DFT results

[r2SCAN+rVV10] α-cristobalite SiO2(101) slab bearing 4.9 single silanols (≡Si-OH) per square nanometer of surface, band of the O-H stretch of weakly hydrogen-bonded OH bonded to Ru and Si (one mode per cell) at the reacting site after the step O-H* + Ru(EtCp)(dmpd) → O-Ru(dmpd)* + EtCpH (dmpd = 2,4-dimethylpentadienyl), 1.6 nm² cell (remark: such values missed their lab check in r2SCAN+rVV10; the product may have lower forms; rough for a hydrogen-bonded group): anharmonic wavenumber (Morse estimate) = 3424 cm-1